crystal, space group, theory, E_form [eV per atom]
Hf₂NbSn, "Cmcm, #63", GGA-PBEsol, -0.30
W₃Ta₂MoAl₂, "Pm, #6", HSE, -0.18
CsY₂TlSe₄, "P-6m2, #187", PET-MAD-S 1.6 (machine-learned potential), -1.84
InGa₃AsP₃, "Amm2, #38", AM05, -0.30